r²SCAN+U run on FeO (ferrous oxide) in C2/c finished: density = 5.80 g cm⁻³, energy relative to competing phases = 18 meV per atom [experimental value: FeO (Fm-3m): density = 5.6 g/cm³ (293 K)]
r2SCAN run on CuTe2 (copper ditelluride) in Pa-3 finished: density = 7.24 g cm⁻³, energy relative to competing phases = 48 meV per atom, atomization energy per atom = 2.82 eV per atom, density of states at the Fermi energy = 0.60 per eV per atom
rVV10 run on Hg2O in P-1 finished: density = 11.40 g cm⁻³
r2SCAN run on KVB2O6 in Cm finished: density = 2.67 g cm⁻³, atomization energy per atom = 6.02 eV per atom
r2SCAN run on Ba2As in P-3m1 finished: density = 3.58 g cm⁻³, atomization energy per atom = 3.41 eV per atom, density of states at the Fermi energy = 0.474 per eV per atom
r²SCAN+D4 run on AlI2Cl in Cmc21 finished: density = 3.26 g cm⁻³
r2SCAN run on LiBH4 (lithium tetrahydroborate) in F-43m finished: density = 0.77 g cm⁻³, energy relative to competing phases = 67 meV per atom, atomization energy per atom = 3.16 eV per atom [experimental value: LiBH4 (phase not stated): density = 0.66 g/cm³ (298 K, orthorhombic)]
r²SCAN+rVV10 run on Be2AlAsSe2 in Imm2 finished: density = 4.05 g cm⁻³, energy relative to competing phases = 63 meV per atom, atomization energy per atom = 4.10 eV per atom